## neutral complex [Ta(C2H4NO2)(OH)4] in water, distorted octahedral, singlet, ligand bound by 1 O on N and 1 carbonyl O, protonated at amide N; ligand, in any protonation state: acetohydroxamate
ωB97M-V/SMD//B3LYP-D4 with no outer waters results
Wiberg bond order from Ta to the ligand's O on N: 0.51
Wiberg bond order from Ta to the ligand's carbonyl O: 0.45
lowest Ta–hydroxide bond order (Wiberg): 0.83
max. WBI(Ta–OH): 0.97